{"compound": "ScWO4", "space_group": "P2/c", "method": "r2SCAN+U", "total magnetic moment per atom [μB/atom]": 0.00}
{"compound": "K3DyAs2S8", "space_group": "C2/c", "system": "interstitial H", "method": "r2SCAN+rVV10, against HSE06's band edges", "remark": "4f levels left out", "distance of the deepest charge transition level from the closer band edge [eV]": 1.15, "donor level below the CBM [eV]": 1.15, "acceptor transition level relative to the valence band maximum [eV]": 1.62, "defect formation energy of interstitial hydrogen in the +1 charge state for E_F at the top of the valence band [eV]": -0.27}
{"compound": "Ti2AlN", "space_group": "P63/mmc", "system": "(0001) slab", "method": "r2SCAN+rVV10", "surface energy γ [J/m²]": 2.57}
{"compound": "Hg3In2Se6", "space_group": "C2", "method": "HSE06", "theoretical E_gap [eV]": 1.01}